{"compound": "amorphous HfO2 with 6.7 OH per nm²", "system": "surface Hf atom (bonded to 6 O, and to N of the adsorbate; 3.1 Å below the adsorbate-free surface's top heavy atom) beside intact adsorbed benzotriazole, coverage 0.84 per nm²", "method": "r²SCAN+rVV10", "remark": "one small patch, and a learned potential made the glass", "shortest bond length Hf-O [Å]": 2.04, "longest bond length Hf-O [Å]": 2.22, "bond length Hf-N (to the adsorbate) [Å]": 2.59}